{"formula": "CsCo2P2", "sg": "I4/mmm", "xc": "PET-OMat-S (machine-learned potential)", "wavenumber of the lowest-lying optical phonon at the Brillouin zone centre (negative if imaginary) [cm^-1]": 65.89}
{"formula": "rhombohedral CoF6Lu", "sg": "R-3, rhombohedral", "xc": "PBEsol+DMFT", "theoretical Eg [eV]": 5.7}